We ran transition-state theory on optB88-vdW//r²SCAN+rVV10 (no better than guessing on published processes) on the initial uptake of methoxo(methyl)bis(methylcyclopentadienyl)hafnium after the inhibitor pyridine (100 Pa; a full layer wherever it stays) on bare copper(111) versus amorphous HfO2, OH coverage 6.7 nm⁻² (under 10 Pa of precursor) (remark: r2SCAN+rVV10 missed its lab check on sticking probabilities; first steps on ideal surfaces, not a film's selectivity; one patch of a glass that a learned potential made; the limits are for a further step that takes 1 s or no time; this approach missed its lab check on selectivity; uptake on Cu(111) may be too low; uptake on HfO2 may be too low) and found that its log10 uptake-rate ratio, Cu(111) over HfO2, at 150 °C (lower bound) is -10.3, its log10 uptake-rate ratio, Cu(111) over HfO2, at 250 °C (lower bound) is -9.7, its log10 uptake-rate ratio, Cu(111) over HfO2, at 350 °C (lower bound) is -6.5, its upper limit of log10(R_Cu(111)/R_HfO2) for uptake at 150 °C is -1.0, its upper limit of log10(R_Cu(111)/R_HfO2) for uptake at 250 °C is -0.9 and its upper limit of log10(R_Cu(111)/R_HfO2) for uptake at 350 °C is -0.9.